With PBEsol, we obtain for D022 VNi3 a lattice parameter a of 3.4799 Å and a c lattice constant of 7.1106 Å. As measured, it has a = 3.54, c = 7.22 Å (D0_22).
With r²SCAN+rVV10//rev-vdW-DF2, we obtain for the reaction Ir(MeCp)(cod)* + O* → Ir(MeCp)* + cyclo[CH(O)CH2CH2CHCHCH2CH2CH]* on Ir(211) (cod: 1,5-cyclooctadiene) (remark: the same calculation in rev-vdW-DF2 missed its lab check; a much lower path may exist) an E_a relative to separately adsorbed reactants of 3.29 eV.
With r²SCAN+rVV10, we obtain for Ge-substituted perovskite CaTiO3 (1 Ge on Ti sites per 8 formula units) (stress-free, space group P-1) (remark: not checked against measurements) an effective coordination number (ECN) of titanium of 6, a maximum displacement of titanium atoms from their ideal sites of 0.00 Å, a mean germanium–ligand distance of 1.908 Å, a minimum first-shell bond length R_min of Ge of 1.902 Å, an effective coordination number (ECN) of germanium of 6 and a maximum displacement of germanium atoms from their ideal sites of 0.00 Å.
Calculations on Ta(NH3)F3* → TaF3* + NH3* on the N-terminated ε-TaN(10-11) surface with rev-vdW-DF2 yield a breaking Ta-N bond distance at the TS of 2.73 Å, a magnitude of the imaginary frequency at the transition state in the rigid-slab approximation of 162 1/cm, a net Bader charge on the adsorbate in the activated complex of 0.06 e and a ZPE correction to E_a,fwd of -0.04 eV.
Calculations on polar orthorhombic (Pca21) HfO2 with Ca on 3.12% of the cation sites and compensating vacancies on 1.56% of the O sites (clamped to the polar phase's (111) plane at +2% biaxial strain, in its own lowest orientation, one quasi-random Hf31CaO63 cell) with HSE06 on r²SCAN+rVV10 geometries (remark: not checked against measurements) yield a total energy difference with respect to the Pca2_1 ferroelectric film of 0.0 meV per formula unit.
Calculations on a ferroelectric Pca2_1 ZrO2(001) film sandwiched between Mo(110) electrodes under short-circuit conditions (8 cation planes thick, bcc Mo strained to fit the film, abrupt single-domain model, polarization counted from cubic fluorite) with RPBE on r²SCAN+rVV10 geometries (remark: the same calculation in HSE06 missed its lab check) yield a conduction-band offset from the electrode Fermi level (P away from the interface) of 1.30 eV, an n-type SBH (polarization into the interface) of 1.11 eV, a hole barrier height for polarization directed away from the interface of 2.65 eV and a Φ_p (P pointing toward the interface) of 2.84 eV.
Calculations on the Al-terminated θ-CuAl2(110) / 14.7 O atoms per nm² / Al2-terminated θ-CuAl2(110) junction (listed from the bottom up, close-packed rows parallel) with RPBE (remark: the same calculation in r2SCAN missed its lab check; an idealized interface; the parted faces rebuild; a lower structure may exist) yield an interface-stack work of separation, weakest plane of 0.99 J/m2.
Calculations on the loss of one H atom from adsorbed CH2CC to the Al/Ni-terminated NiAl(110) surface, leaving CHCC* and H* with RPBE//rev-vdW-DF2 (remark: not checked against measurements) yield a ΔE of reaction with adsorbates at infinite separation of 0.54 eV.
Calculations on the polar Pca2₁ phase of HfO2 with 25 cat.% Sn (stress-free, one quasi-random Hf24Sn8O64 cell, uniform polarization reversal through the tetragonal structure) with PBEsol (remark: the same calculation in r2SCAN+rVV10 missed its lab check; the tetragonal structure is distorted; real films switch at far lower fields) yield an E_c,int from the path's maximum slope, forward direction of 21.5 MV/cm and an E_c (intrinsic, max. path slope, backward) of 12.2 MV/cm.
With r²SCAN+rVV10, we obtain for HfCl4 adsorbed on a full inhibitor layer of hexanethiol (bound by HexSH + OH* → C6H13S* + H2O; 4.2 per nm²), less one molecule per cell, on amorphous HfO2 with 6.7 OH per nm² (1.19 nm² cell) (remark: one patch of a glass that a learned potential made) a nearest-neighbor distance from the molecule's Cl to surface Hf of 2.90 Å, a minimum Hf(molecule)–S(inhibitor) distance of 2.71 Å, a nearest-neighbor distance from the molecule's Hf to surface O of 2.13 Å, a vertical position of the precursor's Hf atom relative to the topmost non-hydrogen atom of the unperturbed layer, positive above of -6.5 Å and a Bader net charge of the adsorbate of -0.19 e.
With r²SCAN-D4//ωB97X-D3(BJ), we obtain for the gas-phase ion-pair formation e⁻ + AlMe2(OiPr) → AlMe(OiPr)⁺ + CH3⁻ + e⁻ (remark: not checked against measurements) a thermochemical threshold at 0 K of 9.77 eV.
Calculations on In on Hf's site near the interface of amorphous HfO2 on amorphous InGaZn4O7 (0.7 Å into the amorphous HfO2 from interface 1, at a site bonded to 5 O) with r²SCAN (remark: one site in one model; the same calculation in HSE06 missed its lab check) yield a thermodynamic charge-state transition energy (+1/-1) measured from the valence band top of amorphous InGaZn4O7 of 0.59 eV.